Simulation summary

[PBE+D3(BJ)] NbReS₂Se₂ (space group #160), +2% biaxial strain in the (0001) plane (remark: doubtful: the average over energy may be far from the value at the Fermi level itself, and can even change the other way): electronic density of states near the Fermi level (within about 0.2 eV) = 0.654 states/eV per atom
[GGA-PBE] Ru₅Pt₃ (space group #25): electronic density of states near the Fermi level (within about 0.2 eV) = 1.197 states/eV per atom, modulus of rigidity (Hill average) = 117.1 GPa, E_VRH = 309.1 GPa